Computed values

rhombohedral CaGa2Sb2 [R-3m, no. 166] by DFT-PBE → average volume per atom 29 A^3/atom
fcc Co by DFT (LDA) → Debye characteristic temperature from elastic data 558.5 K [expt.: Debye temperature = 410 K (cubic)]
Fe5Co [P-3m1] by DFT-PBEsol (remark: doubtful) → near-Fermi-level density of states (DOS, window half-width ≈ 0.2 eV) 1.466 states/eV per atom, near-E_F spin polarization -4.73 %, max. atomic spin moment m_s 2.083 μB
tetragonal NiAg2Cu4 [I4mm, no. 107], (001) plane strained biaxially by -4.5% by PET-OMat-S (machine-learned potential) → strain energy per atom 5.428 meV atom⁻¹, mean biaxial stress (tension positive) -1.855 GPa